Within ωB97X-D3(BJ), gaseous S(OMe)2⁻ (doublet, anion of: dimethoxosulfur) is found to have a Hirshfeld charge on the S atom of -0.17 e, a Hirshfeld charge on each methoxo ligand of -0.42 e, a Hirshfeld spin population on the S atom of 0.64 and a Hirshfeld spin population on each methoxo ligand of 0.18.

Within ωB97X-D3(BJ), gaseous SF4Br⁺ (singlet, in loosely held pieces, cation of: bromotetrafluorosulfur) is found to have a Hirshfeld charge on the S atom of 0.75 e, a least positive Hirshfeld charge on one F atom of -0.13 e, a most positive Hirshfeld charge on one F atom of 0.04 e and a Hirshfeld charge on the Br atom of 0.26 e.

Within ωB97X-D3(BJ), gaseous SO3 (name: sulfur trioxide) is found to have a Hirshfeld charge on the S atom of 0.66 e and a Hirshfeld charge on each O atom of -0.22 e.

gaseous SF3Cl⁻ (doublet, anion of: chlorotrifluorosulfur) was studied in ωB97X-D3(BJ), where its Hirshfeld charge on the S atom equals 0.25 e, its least positive Hirshfeld charge on one F atom equals -0.27 e, its most positive Hirshfeld charge on one F atom equals -0.20 e, its Hirshfeld charge on the Cl atom equals -0.51 e, its Hirshfeld spin population on the S atom equals 0.52 and its lowest Hirshfeld spin population on one F atom equals 0.07.

Within ωB97X-D3(BJ), gaseous SOBr (name: bromooxosulfur) is found to have a Hirshfeld charge on the S atom of 0.29 e, a Hirshfeld charge on the O atom of -0.23 e, a Hirshfeld charge on the Br atom of -0.06 e, a Hirshfeld spin population on the S atom of 0.55, a Hirshfeld spin population on the O atom of 0.38 and a Hirshfeld spin population on the Br atom of 0.07.

gaseous SF2 (name: sulfur difluoride) was studied in ωB97X-D3(BJ), where its Hirshfeld charge on the S atom equals 0.21 e and its Hirshfeld charge on each F atom equals -0.11 e.

gaseous Me2SO2⁻ (doublet, in loosely held pieces, anion of: dimethyl sulfone) was studied in ωB97X-D3(BJ) (remark: the ion is at best metastable), where its Hirshfeld charge on the S atom equals 0.15 e, its least positive Hirshfeld charge on one O atom equals -0.49 e, its most positive Hirshfeld charge on one O atom equals -0.45 e, its Hirshfeld spin population on the S atom equals 0.00 and its Hirshfeld spin population on each O atom equals 0.00.

gaseous SF2⁻ (doublet, anion of: sulfur difluoride) was studied in ωB97X-D3(BJ), where its Hirshfeld charge on the S atom equals -0.22 e, its Hirshfeld charge on each F atom equals -0.39 e, its Hirshfeld spin population on the S atom equals 0.84 and its Hirshfeld spin population on each F atom equals 0.08.

gaseous S(OH)2⁺ (doublet, cation of: dihydroxosulfur) was studied in ωB97X-D3(BJ), where its Hirshfeld charge on the S atom equals 0.63 e, its least positive Hirshfeld charge on one hydroxo ligand equals 0.17 e, its most positive Hirshfeld charge on one hydroxo ligand equals 0.19 e, its Hirshfeld spin population on the S atom equals 0.66, its lowest Hirshfeld spin population on one hydroxo ligand equals 0.16 and its highest Hirshfeld spin population on one hydroxo ligand equals 0.18.

gaseous SOF3⁺ (singlet, cation of: trifluorooxosulfur) was studied in ωB97X-D3(BJ), where its Hirshfeld charge on the S atom equals 0.81 e, its Hirshfeld charge on the O atom equals -0.08 e and its Hirshfeld charge on each F atom equals 0.09 e.

gaseous SOCl (name: chlorooxosulfur) was studied in ωB97X-D3(BJ), where its Hirshfeld charge on the S atom equals 0.31 e, its Hirshfeld charge on the O atom equals -0.24 e, its Hirshfeld charge on the Cl atom equals -0.07 e, its Hirshfeld spin population on the S atom equals 0.55, its Hirshfeld spin population on the O atom equals 0.37 and its Hirshfeld spin population on the Cl atom equals 0.08.

Within ωB97X-D3(BJ), gaseous SF3Br⁻ (doublet, anion of: bromotrifluorosulfur) is found to have a Hirshfeld charge on the S atom of 0.23 e, a least positive Hirshfeld charge on one F atom of -0.29 e, a most positive Hirshfeld charge on one F atom of -0.14 e, a Hirshfeld charge on the Br atom of -0.52 e, a Hirshfeld spin population on the S atom of 0.48 and a Hirshfeld spin population on each F atom of 0.04.

Within ωB97X-D3(BJ), gaseous SOCl2⁺ (doublet, cation of: thionyl chloride) is found to have a Hirshfeld charge on the S atom of 0.58 e, a Hirshfeld charge on the O atom of -0.07 e, a Hirshfeld charge on each Cl atom of 0.25 e, a Hirshfeld spin population on the S atom of 0.34, a Hirshfeld spin population on the O atom of 0.32 and a Hirshfeld spin population on each Cl atom of 0.17.

Within ωB97X-D3(BJ), gaseous S(NH2)2 (name: diamidosulfur) is found to have a Hirshfeld charge on the S atom of 0.04 e and a Hirshfeld charge on each amido ligand of -0.02 e.

gaseous S(OH)⁺ (triplet, cation of: hydroxosulfur) was studied in ωB97X-D3(BJ), where its Hirshfeld charge on the S atom equals 0.72 e, its Hirshfeld charge on the hydroxo ligand equals 0.28 e, its Hirshfeld spin population on the S atom equals 1.60 and its Hirshfeld spin population on the hydroxo ligand equals 0.40.

gaseous SO2Cl⁻ (singlet, anion of: chlorodioxosulfur) was studied in ωB97X-D3(BJ), where its Hirshfeld charge on the S atom equals 0.29 e, its Hirshfeld charge on each O atom equals -0.38 e and its Hirshfeld charge on the Cl atom equals -0.54 e.

gaseous SF⁻ (singlet, anion of: sulfur monofluoride) was studied in ωB97X-D3(BJ), where its Hirshfeld charge on the S atom equals -0.71 e and its Hirshfeld charge on the F atom equals -0.29 e.